Simulation summary

DFT-r2SCAN gives Ca2NiPtO6 (space group P-3m1, no. 164) a hole mass (harmonic mean over directions) of 2.446 m_e.